crystal, symmetry, theory, result
CdI6Mn2, C2/m, HSE, theoretical layer band gap 3.34 eV
AsSe3Si, R-3, HSE, theoretical layer band gap 2.75 eV
C2H5Li2NO6S, Pna21, HSE, theoretical layer band gap 6.13 eV
InSe3Sn, P-31m, HSE, theoretical layer band gap 1.62 eV
YOAt, P4/nmm, HSE, theoretical layer band gap 3.76 eV
Se6SnTe2, C2/m, HSE, theoretical layer band gap 0.98 eV
F2O3Te2, P-1, r2SCAN+rVV10, theoretical layer band gap 4.02 eV; theoretical layer least direct gap 4.10 eV; theoretical layer band gap with spin-orbit coupling 3.95 eV
NiO8Pt3, R-3m, HSE, theoretical layer band gap 2.30 eV
PScSe4, P-1, HSE, theoretical layer band gap 2.12 eV
AlAuTe2, Pccm, HSE, theoretical layer band gap 2.35 eV
Ni2PtS6, C2/m, r2SCAN+rVV10, theoretical layer band gap 0.96 eV; theoretical layer least direct gap 1.06 eV; theoretical layer band gap with spin-orbit coupling 0.92 eV
C20H20N2O8Zn, P-1, HSE, theoretical layer band gap 2.85 eV
PbTe, I4/mmm, r2SCAN+rVV10, theoretical layer band gap 1.51 eV; theoretical layer band gap with spin-orbit coupling 0.76 eV
F12NiTa2, P-1, HSE, theoretical layer band gap 6.39 eV
Te5Ti, Cmcm, r2SCAN+rVV10, theoretical layer band gap 0.00 eV
Bi2Sn2Te5, P-3m1, HSE, theoretical layer band gap 0.30 eV
AuInTe2, P-1, r2SCAN+rVV10, theoretical layer band gap 0.92 eV; theoretical layer least direct gap 1.29 eV; theoretical layer band gap with spin-orbit coupling 0.88 eV
Bi2Ca3Te6, R-3m, HSE, theoretical layer band gap 1.93 eV
CaCl6Co2, C2/m, HSE, theoretical layer band gap 4.55 eV
HMoO9S2, P21/c, HSE, theoretical layer band gap 3.46 eV
Cl8In2Zn3, C2/m, HSE, theoretical layer band gap 4.87 eV
CdI6Sr2, P-31m, HSE, theoretical layer band gap 4.07 eV
MgSnI4, C2/m, HSE, theoretical layer band gap 2.88 eV
ClGaPo, Pnnm, r2SCAN+rVV10, theoretical layer band gap 2.19 eV; theoretical layer band gap with spin-orbit coupling 1.56 eV